DFT results

When PbAgBrCl₂ (space group Pm) is calculated with WC (remark: doubtful: it includes the strain energy of another functional's geometry), the energy of mixing from AgPbBr3 and AgPbCl3 in the Pm structure is -1.954 meV/atom.